Simulation summary

crystal; symmetry; method; remark; net magnetic moment μ [μB per atom]
O4PoTh; No. 88; r2SCAN meta-GGA; -; 0.00
SbPI6; R3; r²SCAN+rVV10; -; 0.00
lanthanum osmium hydride LaOsH9; No. 187; r2SCAN meta-GGA; -; 0.00
CsF4NbO; No. 75; r²SCAN+rVV10; -; 0.00
Ni3PtBe4 intermetallic; No. 229; r2SCAN meta-GGA; the magnetic order is undecided; 0.04
ScCd3 intermetallic; No. 194; r2SCAN meta-GGA; -; 0.00
AsBeHSr; No. 129; r2SCAN meta-GGA; -; 0.00
Ho7In intermetallic; No. 225; r2SCAN meta-GGA; 4f moments left out; 0.00
Ge2PbSe3; No. 40; r²SCAN+rVV10; -; 0.00
Ge2I6NaRb; No. 1; r2SCAN meta-GGA; -; 0.00
hafnium zirconium mercury boride Hf2ZrHgB4; No. 187; r2SCAN meta-GGA; -; 0.00
zirconium titanium nitride ZrTiN2; No. 227; r2SCAN meta-GGA; -; 0.00
BN2Na3; No. 139; r2SCAN meta-GGA; -; 0.00
RaAgAu intermetallic; No. 194; r2SCAN meta-GGA; -; 0.00
FMoO3Rb; No. 10; DFT-LDA; -; 0.00
ClNO2Rb2; No. 38; r²SCAN+rVV10; -; 0.00
sodium nitride; No. 166; r2SCAN meta-GGA; -; 0.00
Hf5GaSn3 intermetallic; No. 193; r2SCAN meta-GGA; -; 0.00
strontium cobalt nitride Sr3CoN3; No. 176; r2SCAN meta-GGA; -; 0.00
Cu(AsF6)F; Imma; r2SCAN meta-GGA; -; 0.00
NH4Cl3; R3m; r2SCAN meta-GGA; -; 0.00
ThPtBe intermetallic; No. 129; r2SCAN meta-GGA; -; 0.00
Bi2ClO4Y; No. 123; r2SCAN meta-GGA; -; 0.00
AuBr2Cl; No. 12; r²SCAN+rVV10; -; 0.00